formula & space group & system & theory & remark & result & measured \\
\hline
NbRh & No. 123 & (100) in-plane biaxial strain of +1.6% & SevenNet-l3i5 (machine-learned potential) & without LO-TO splitting & highest phonon wavenumber at q = 0 (without LO–TO splitting) 151 cm⁻¹ & - \\
AgCo₂Zr₂ & No. 71 & (001) in-plane biaxial strain of +0.75% & PBEsol & - & theoretical E_g 0.00 eV & - \\
S₂Zr & No. 227 & - & r2SCAN & - & wavenumber of the lowest-lying optical phonon at the Brillouin zone centre (negative if imaginary) 59.21 cm⁻¹; average lattice thermal conductivity at room temperature 4.788 W/(m·K); orientation-averaged phonon thermal conductivity at room temperature for isotopically pure material 4.839 W/(m·K) & S2Zr (P-3m1): thermal conductivity = 2.22 W/(m K) \\
Cd₂OTe & No. 122 & (001) in-plane biaxial strain of +1.5% & HSE06 & - & volume 23.9 Å³/atom & - \\
HfS₄Se₂Sn₂ & No. 8 & (001) in-plane biaxial strain of -1.2% & r2SCAN+D3(BJ) & - & E_strain 3.339 meV/atom; average in-plane stress (tensile positive) -1.882 GPa & - \\
Al₃CoIr₂Ti₃ & No. 189 & - & r2SCAN & - & lattice parameter a 7.125 Å; unit-cell parameter c 2.994 Å; ρ_calc 8.426 g cm⁻³; average nearest-neighbor distance ⟨d_NN⟩ 2.554 Å & - \\
L12 MnPt₃ & - & - & HSE06 & - & magnetization M 1.26 Bohr magnetons per atom & saturation moment per atom = 1.01 μB (Cu3Au type, 0 K, ordered state) \\
BPt₃Y & No. 99 & - & r2SCAN & - & ρ_0 × λ (∥ c) 19.83 10⁻¹⁶ Ω m² & - \\
O₄SnTi & No. 119 & - & PBEsol & - & volume 12.7 Å³/atom & - \\
BiSbSe₃ & No. 160 & under 3 GPa pressure & PET-OMat-S+D3(BJ) (machine-learned potential) & - & volume 25.7 Å³/atom & - \\
N₂NbZr & No. 12 & - & PBEsol+DMFT & - & largest long-lived d-shell local moment in the paramagnetic state 0.165 Bohr magnetons; largest instantaneous d-shell magnetic moment 1.608 Bohr magnetons; quasiparticle mass renormalisation 1.104 & - \\
Ba₂HfS₂Te₂ & No. 139 & - & r2SCAN & - & m_h* (harmonic average over directions) 0.344 m_e & - \\
GeO₆Sc₂Zn & No. 164 & - & r2SCAN+D3(BJ)-ATM & - & volume 11.8 Å³/atom & - \\
NaBaBiWO6 & F-43m & - & HSE06 & - & volume 15.1 Å³/atom & - \\
Ir₂O₈TaV & No. 71 & (001) in-plane biaxial strain of -1% & PBEsol+SOC & - & DOS near E_F (about ±0.4 eV) 0.419 states/eV per atom; largest local magnetic moment (spin contribution) 1.027 Bohr magnetons; maximum absolute local orbital moment 0.018 Bohr magnetons & - \\
Bi₄SSe₂ & No. 166 & under 3 GPa pressure & r2SCAN+D3(BJ) & - & DOS near E_F (about ±0.2 eV) 0.077 states/eV per atom & - \\